{"compound": "PdCuCoY₄", "space_group": "P2/m", "method": "r²SCAN", "mean Cu-site bond distance (CN = 11) [Å]": 3.101}